Task: estimate the SevenNet-l3i5 (machine-learned potential) result for ScGaO3 in C2/m.
Answer: formation energy from the elements -2.7 eV/atom

Task: estimate the rVV10 result for a freestanding sheet of rhombohedral BiSnSbTe4 in R3m (1 ML).
Answer: formation energy from the elements -0.1 eV/atom